formula, case, theory, remark, lower bound on log10 of the ratio of the uptake rate on bare Si to that on dried SiO2 at 400 °C, lower bound on log10 of the ratio of the uptake rate on bare Si to that on dried SiO2 at 500 °C, lower bound on log10 of the ratio of the uptake rate on bare Si to that on dried SiO2 at 600 °C, upper bound on the base-10 logarithm of the ratio of the uptake rate on adsorbate-free silicon to that on dried SiO2 at 400 °C, upper bound on the base-10 logarithm of the ratio of the uptake rate on adsorbate-free silicon to that on dried SiO2 at 500 °C, upper bound on the base-10 logarithm of the ratio of the uptake rate on adsorbate-free silicon to that on dried SiO2 at 600 °C
"bare Si(100), with buckled dimers (p(2×2)) versus dried amorphous SiO2, with strained, exposed Si and 1.4 free OH per nm²", "initial uptake of PH3 with no inhibitor, precursor partial pressure 10 Pa", transition-state theory on r2SCAN+rVV10 (no better than guessing on published processes), "this method missed its lab check on sticking probabilities; first steps on ideal surfaces, not a film's selectivity; one patch of a glass that a learned potential made; the limits are for a further step that takes 1 s or no time; the slab has a lower form; this approach missed its lab check on selectivity; uptake on bare Si may be too low", 6.2, 4.3, 2.3, 7.8, 8.8, 9.5